Calculated properties

Task: estimate the r²SCAN+rVV10 result for CsGeSbTe3 in P21/m.
Answer: electron DOS effective mass 0.81 m_0, effective DOS N_c (T = 300 K) 1.8e+19 cm⁻³, energy offset of the second conduction band from the first 0.34 eV, m_h 0.50 m_0, hole DOS mass m_dh 1.5 m_0 and effective density of states in the valence band at 300 K 4.6e+19 cm⁻³

Q: What does DFT-r2SCAN give for Ba1 Nb2 O6 in P-31m, #162?
A: The electron DOS effective mass is 8.1 m_0, the effective DOS N_c (T = 300 K) is 5.8e+20 cm⁻³, the energy offset of the second conduction band from the first is 0.25 eV, the m_h is 1.3 m_0, the hole DOS mass m_dh is 1.2 m_0 and the effective density of states in the valence band at 300 K is 3.3e+19 cm⁻³.

Task: estimate the DFT-r2SCAN result for Ag1 O6 Sb1 Sr2 in P2_1/c, #14.
Answer: electron DOS effective mass 9.7 m_0, effective DOS N_c (T = 300 K) 7.6e+20 cm⁻³, energy offset of the second conduction band from the first 0.00 eV, m_h 2.9 m_0, hole DOS mass m_dh 3.2 m_0 and effective density of states in the valence band at 300 K 1.4e+20 cm⁻³

Task: estimate the DFT-r2SCAN result for cubic pyrochlore Bi2Ti2O7.
Answer: electron DOS effective mass 5.3 m_0, effective DOS N_c (T = 300 K) 3e+20 cm⁻³, energy offset of the second conduction band from the first 0.00 eV, m_h 4.0 m_0, hole DOS mass m_dh 20 m_0 and effective density of states in the valence band at 300 K 2.3e+21 cm⁻³

Task: estimate the DFT-HSE06 result for Ba1 O3 V1 in Pm-3m, #221.
Answer: electron DOS effective mass 0.54 m_0, effective DOS N_c (T = 300 K) 9.9e+18 cm⁻³, m_h 1.5 m_0, hole DOS mass m_dh 0.94 m_0 and effective density of states in the valence band at 300 K 2.3e+19 cm⁻³

Task: estimate the r²SCAN+rVV10 result for C9H14N4O4 in P2_1, #4.
Answer: electron DOS effective mass 8.4 m_0, effective DOS N_c (T = 300 K) 6.2e+20 cm⁻³, energy offset of the second conduction band from the first 0.10 eV, m_h 20 m_0, hole DOS mass m_dh 14 m_0 and effective density of states in the valence band at 300 K 1.4e+21 cm⁻³

Q: What does DFT-r2SCAN give for Ba2TiSnO6 in Fm-3m?
A: The electron DOS effective mass is 9.9 m_0, the effective DOS N_c (T = 300 K) is 7.8e+20 cm⁻³, the energy offset of the second conduction band from the first is 0.00 eV, the m_h is 1.9 m_0, the hole DOS mass m_dh is 6.5 m_0 and the effective density of states in the valence band at 300 K is 4.2e+20 cm⁻³.

Q: What does r²SCAN+U give for Am1 Mn3 O12 Ra4 in R-3m, #166?
A: The electron DOS effective mass is 20 m_0, the effective DOS N_c (T = 300 K) is 2.2e+21 cm⁻³, the gap to the next-higher conduction band in the same spin channel is 0.00 eV, the m_h is 23 m_0, the hole DOS mass m_dh is 12 m_0 and the effective density of states in the valence band at 300 K is 1e+21 cm⁻³.

Task: estimate the r²SCAN+U result for Ce1 Cl6 Fr2 Li1 in Fm-3m, #225.
Answer: electron DOS effective mass 22 m_0, effective DOS N_c (T = 300 K) 2.7e+21 cm⁻³, gap to the next-higher conduction band in the same spin channel 0.00 eV, energy distance to the bottom of the conduction band of opposite spin 0.86 eV, hole DOS mass m_dh 25 m_0 and effective density of states in the valence band at 300 K 3.1e+21 cm⁻³

Q: What does r²SCAN+rVV10 give for Br4 Nb1 Rb1 S1 in C2, #5?
A: The electron DOS effective mass is 2.3 m_0, the effective DOS N_c (T = 300 K) is 8.6e+19 cm⁻³, the energy offset of the second conduction band from the first is 0.63 eV, the m_h is 2.6 m_0, the hole DOS mass m_dh is 6.2 m_0 and the effective density of states in the valence band at 300 K is 3.9e+20 cm⁻³.

Q: What does DFT-r2SCAN give for KBeAmF6 in P21/m?
A: The electron DOS effective mass is 34 m_0, the effective DOS N_c (T = 300 K) is 5e+21 cm⁻³, the gap to the next-higher conduction band in the same spin channel is 2.63 eV and the separation of the two highest valence bands in the VBM spin channel is 0.01 eV.

Task: estimate the DFT-r2SCAN result for Ca4 N4 Np1 in C2/m, #12.
Answer: electron DOS effective mass 4.7 m_0, effective DOS N_c (T = 300 K) 2.6e+20 cm⁻³, gap to the next-higher conduction band in the same spin channel 0.16 eV, m_h 3.3 m_0, hole DOS mass m_dh 4.6 m_0 and effective density of states in the valence band at 300 K 2.5e+20 cm⁻³